r2SCAN predicts that a freestanding (100) thin film (t = 0.69 nm) of niobium arsenide [I41md] (4-layer slab at 300 K, current in the [001] direction) (remark: not checked against measurements; magnetic here, unlike the bulk, perhaps spuriously; functionals differ widely on its moments; another spin state competes) has a conductance per unit width in the ballistic limit (Fermi energy shifted by -0.2 eV) of 1.42 G₀/nm, a conductance per unit width in the ballistic limit (Fermi energy shifted by -0.1 eV) of 1.40 G₀/nm, a conductance per unit width in the ballistic limit (Fermi energy shifted by +0.1 eV) of 2.08 G₀/nm and a conductance per unit width in the ballistic limit (Fermi energy shifted by +0.2 eV) of 2.37 G₀/nm.

HSE06 gives interstitial H near the interfaces of the Si(001)/SiO2/ZrO2 stack (1.4 Å into amorphous ZrO2 from interface 3 (the second SiO2/ZrO2 interface), bonded to 1 O at charge +1 and to 2 Zr at charge -1) (remark: one site in one model; shallow levels aren't counted) a stable charge state q for EF = EV (Si) of 1 e and a stable defect charge at the n-type limit of the Si gap (EF = E_CBM) of -1 e.

rev-vdW-DF2 predicts that the band of the rock of CH3 bonded to Si (mixed with the antisymmetric Si-C stretch of CH3 bonded to Si; motion of the slab's own bonds; the 3rd highest in wavenumber of 3 such; 9 modes per cell) on α-cristobalite SiO2(101) with a trimethylsiloxy grafting density of 2.4 nm⁻² and 2.4 OH groups per nm² (computational cell 1.6 nm² in area) (remark: not checked against measurements; one of several forms of this termination; less sure, as it couples to atoms that were held) has an IR intensity per cell from the dynamic dipole normal to the surface of 2.6 km/mol.

r2SCAN predicts that an O atom (bonded to 1 In and 2 Zn; to 1 In and 3 Zn without the defect; 2.97 Å from the defect) at interstitial H (charge -1; as H on metal; nearest metals Zn at 1.6 Å, Zn at 1.7 Å, Zn at 2.0 Å, Zn at 2.6 Å and Zn at 3.4 Å) in amorphous In-Zn mixed oxide with a molar In-to-Zn ratio of 1:3 (remark: not checked against measurements; a learned potential made the glass; usually not the lowest form at this charge; without the cell's charged background, about 0.2 eV higher per unit of positive charge; with the core hole its sign may differ) has an initial-state O 1s core-level binding energy shift relative to the O average in the defect-free film of -0.28 eV and a change in the atom's initial-state O 1s binding energy on introducing the defect of -0.01 eV.

r2SCAN+rVV10//rev-vdW-DF2 predicts that Al(CH3)3/RuAl(100) (Al-terminated) with 2.5 EtCp/nm² preadsorbed (slab area 1.61 × 10⁻¹⁴ cm² per cell) (remark: the same calculation in rev-vdW-DF2 missed its lab check on clean surfaces) has a ΔE_ads (negative for stable adsorption) of -0.79 eV.

HSE06 predicts that N_O with an additional H near the a-SiO2/a-InGaZnO4 interface, model 2 (6.4 Å into the a-InGaZnO4 from interface 1) (remark: one site in one model; the defect moves or rebonds away from this site; its depth differs with its charge) has a total spin magnetisation in charge state +4 of 0.00 μB.

HSE06 predicts that Si on Hf's site next to Si on Hf's site in monoclinic HfO2 [P21/c] (charge -1, spin 1/2, about C1 symmetry, nucleus: Si with 4 O at 1.66 to 1.72 Å, part of the defect, 3.97 Å from the atom with the most spin) (remark: this charge is never the stable one) has a spin-up minus spin-down electron count in the atom's Voronoi cell of 0.002 electrons and an atomic p spin population ρp (PAW sphere) of 0.001 electrons.

r2SCAN predicts that In_P point defect near the interface of a coherent In0.5Ga0.5As epilayer on InP(001) (in InP, 2.1 Å from interface 1, bonded to 4 In atoms) (remark: one site in one model; shallow levels aren't counted) has a lowest-energy charge state over the entire In0.5Ga0.5As bandgap of 0.00 e.

B3LYP-D4/C-PCM gives the second transition state in the aqueous cleavage of the Si-O bond of Si(OH)2-O in the ring Si(OH)2O(SiH2O) (a cluster model of strained SiO2) by F⁻ with NH4⁺ (3 further explicit waters, etchant at 1 mol/L, its parts already together, associative path; at this point: Si-O breaks) a d(Si–O) for the bond to the leaving group of 2.090 angstrom and an unsigned wavenumber of the imaginary mode of 126 cm-1.

r2SCAN+rVV10 gives (0001)-oriented wurtzite-type Zn0.67Mg0.33O between N-terminated WN(0001) electrodes at zero bias (film of 8 cation planes, ordered alloy, rarer cation arranged in zigzag chains, WN in the NiAs structure strained in-plane to the film, abrupt interfaces and a single domain, plane 1 at the interface P points away from) (remark: not checked against measurements; an electrode reconstructed) an out-of-plane polar cation–anion displacement in cation layer 7 of 0.60 angstrom and an out-of-plane polar cation–anion displacement in cation layer 8 of 0.65 angstrom.

PBEsol on HSE06 geometries gives Ge on Y's site next to interstitial O in cubic Y2O3 [Ia-3] (charge +2, spin 1/2, on the Y site with 6 O at a mean 2.28 Å, about C1 symmetry) a net unpaired spin on all germanium atoms combined of 0.00 electrons, a net unpaired spin on all oxygen atoms combined of 1.02 electrons and a net unpaired spin on all yttrium atoms combined of -0.02 electrons.

r2SCAN with HSE06 band edges predicts that Gd on W's site in WO3 [P21/c] (in the growth that favours it most, with chemical potentials relative to the elements of -8.69 eV for Gd and -5.96 eV for W) (remark: the guest's 4f shell is frozen; not checked against measurements) has a defect formation energy at the valence band maximum (q = -1) of 7.02 eV.

harmonic transition-state theory on rev-vdW-DF2 gives SiH3N(CH3)2* → SiH2N(CH3)2* + H* on Ni/Si-terminated NiSi(111) with 1.9 Me-amd per nm² (1.54 nm² cell, Me-amd: N,N'-dimethylacetamidinate) (remark: this method missed its lab check on clean surfaces' barriers; the layer rearranges into a higher form than its reference, and a lower one may exist; an adsorbed state may be short-lived; the search may have missed a lower arrangement of the layer; may be too fast, as any rise to the separated fragments isn't counted) a log10 of the forward rate coefficient in s⁻¹ at 200 °C of 9.9, a log10 of the forward rate coefficient in s⁻¹ at 300 °C of 10.5 and a log10 of the forward rate coefficient in s⁻¹ at 400 °C of 10.9.

r2SCAN gives an O atom (neighbours Ga at 1.96 Å (which has 4 O), Ga at 1.98 Å (5 O), Ga at 2.07 Å (6 O), In at 2.28 Å (5 O); 2.75 Å from the defect) at an O vacancy holding one H (charge 0; as H on metal; the missing O was bonded to 3 Ga; nearest metals Ga at 1.8 Å, Ga at 2.1 Å, Ga at 2.1 Å, In at 3.2 Å and Ga at 3.4 Å) in amorphous In-Ga mixed oxide with a molar In-to-Ga ratio of 1:5 (remark: a learned potential made the glass; it may ionize in a larger cell; this form is never the stable one in HSE06) a s-projected atomic spin population (PAW sphere) of 0.006 electrons and a p-electron spin moment of the atom within its PAW sphere of 0.034 electrons.

optB88-vdW//rev-vdW-DF2 predicts that Si2H6* → 2 SiH3* on mixed Co/Si-terminated CoSi(100) with 4.3 PF3/nm² preadsorbed (slab area 1.17 × 10⁻¹⁴ cm² per cell) (remark: not checked against measurements) has a ΔEr (each adsorbed species calculated separately) of -0.46 eV.

PBEsol on HSE06 geometries gives a phosphorus vacancy next to zinc at the gallium position (VP–ZnGa) in zinc-blende gallium(III) phosphide [F-43m] (charge +1, spin 1/2, about C3v symmetry, nucleus: Zn with 3 P at 2.30 Å, part of the defect, 4.32 Å from the atom with the most spin) (remark: this charge is never the stable one; the isotropic part lacks core polarization) an isotropic hyperfine coupling constant of ⁶⁷Zn of 3.59 MHz and a ⁶⁷Zn anisotropic hyperfine constant b (A∥ = a + 2b) of 1.22 MHz.